Simulation summary

According to r2SCAN+D3(BJ), an ultrathin sheet of Sb2SSeTe (C2/m, no. 12) (3 monolayers) has an ionization potential (IP) of 4.9 eV.
According to HSE12, Cd2HgS3 (Imm2) has a strong optical absorption onset E_onset at 10 μm⁻¹ of 3.073 eV, an extinction coefficient k at 589 nm of 0.285, a refractive index at 193 nm of 2.570 and an extinction coefficient k at 193 nm of 0.929.
At the r2SCAN meta-GGA level, P incorporated on the C sublattice in YRu2Zn2C (P4/mmm, no. 123) (substituted fraction x = 1/4) shows an a-axis lattice constant of 4.149 Å, a cell length c of 5.431 Å, an avg. dopant–NN distance (4 neighbors) of 2.227 Å and a change in average atomic volume of 4.174 %.
According to r2SCAN meta-GGA, the (10-10) surface of Pb2SnS2Te (P-3m1) (3.7 Å film) (remark: doubtful: the cell's symmetry or starting geometry may have kept it from a lower structure) has a calculated direct band gap of 0.403 eV.
At the DFT-LDA level, Sc5AsSe4 (Immm, no. 71) shows a density of states within about 0.4 eV of the Fermi energy of 0.580 states/eV per atom.
At the GGA-PBEsol level, Ca3Au8Sn3 (P-1, no. 2) shows a density of states within about 0.4 eV of the Fermi energy of 0.383 states/eV per atom.
According to rVV10, Te2As2S (P-1, no. 2) has a G_VRH of 11.22 GPa, an E_Hill of 28.85 GPa and a Poisson's ratio (Voigt–Reuss–Hill average) of 0.285.
At the TASK level, As incorporated on the Se sublattice in a sheet of BeSe (x_As = 3.12%) (remark: doubtful) shows a work function Φ of 5.8 eV.
According to HSE06 hybrid DFT, the (010) surface of CaMn2Bi2 (P2_1/m, no. 11) (6.1-Å-thick slab) (remark: not the ground state) has a magnetization M of 1.7 μ_B/atom.
According to r2SCAN meta-GGA, MgHgZn2S4 (R3m) has an a-axis lattice constant of 3.940 Å and a cell length c of 38.99 Å.
According to SevenNet-l3i5 (machine-learned potential), the (110) surface of Ti2InGa (P4/mmm, no. 123) (8.1-Å-thick slab) has a surface formation energy of 1.2 J/m2.
At the HSEsol level, the (110) surface of K3In2Br5 (I4/mmm) (9.8 Å film) shows a calculated energy band gap of 2.9 eV.